Simulation summary

HSE12s predicts that the (001) surface plane of IrSiTe (#14) (slab thickness = 14.5 Å) (remark: doubtful: it includes the strain energy of another functional's geometry) has an E_surf of 1.25 J/m^2.